Simulation summary

compound & space group & system & method & remark & formation energy per atom [eV atom⁻¹] \\
\hline
tetragonal ZrTiNb4Cd2 & #115 & SL with (m, n) = (1, 1) & HSE06 hybrid DFT & - & 0.1 \\
Nb2Co & I4/mcm & - & HSE06 hybrid DFT & doubtful: it includes the strain energy of another functional's geometry & 0.0 \\